formula, symmetry, theory, remark, highest-frequency Γ mode without LO–TO splitting [1/cm]
HfZr4Zn, P4/mmm, MACE-MPA-0 (machine-learned potential), without LO-TO splitting, 155
orthorhombic SnPdZr, "Pnma, orthorhombic", PBEsol, without LO-TO splitting, 230
CrPd3Au, C2/c, MACE-MPA-0 (machine-learned potential), not the ground state; without LO-TO splitting, 190
hexagonal Al₃Ga₂IrSc₃, "P6̄2m, hexagonal", PBEsol, without LO-TO splitting, 383
monoclinic SnAuAs, "C2, monoclinic", PBEsol, without LO-TO splitting, 235
tetragonal AgZrHf, "I4mm, tetragonal", MACE-MPA-0 (machine-learned potential), without LO-TO splitting, 172
orthorhombic MoTi₃C₃, "Cmcm, orthorhombic", PET-OMAD-S (machine-learned potential), without LO-TO splitting, 741
monoclinic AlAg₂Te₃, "Cc, monoclinic", PET-OMat-S (machine-learned potential), without LO-TO splitting, 296
cubic ZnRhSc₂, "Fm3̄m, cubic", PET-MAD-S 1.6 (machine-learned potential), without LO-TO splitting, 249
tetragonal CoRu₄Hf₅, "P4/mmm, tetragonal", PET-OMat-S (machine-learned potential), without LO-TO splitting, 208
cubic BiIrTh, "F4̄3m, cubic", PET-MAD-S 1.6+D3(BJ) (machine-learned potential), without LO-TO splitting, 122
orthorhombic In₂Pt₅, "Cccm, orthorhombic", PET-MAD-S 1.6 (machine-learned potential), without LO-TO splitting, 188